Simulation summary

| Compound | Case | Method | Remark | Energy of the proposed path's top relative to the gas-phase reactant [eV] |
|---|---|---|---|---|
| surface reaction SiHCl3* → SiCl3* + H* on the silicon-terminated (111) face of C54-phase TiSi2 at an initial C6H6 coverage of 1.7 per nm² | slab cell with a surface area of 1.82 nm² | optB88-vdW//rev-vdW-DF2 | the same calculation in rev-vdW-DF2 missed its lab check on clean surfaces' barriers; any barrier to entering the layer is left out; no saddle, as the path falls straight to the products | -0.63 |
| reaction Ru(PhEt)(chd)* → Ru(PhEt)* + chd* on Ru(10-15) precovered with 5.9 CO per nm² | 1.69 nm² cell, PhEt: ethylbenzene, chd: 1,3-cyclohexadiene | rev-vdW-DF2 | this method missed its lab check on clean surfaces' barriers; the barrier may be far too high, as the path may not begin at the reactant's lowest pose; the barrier may be far too high, as the top wasn't joined to the reactant; no saddle, as the path falls straight to the products | -3.86 |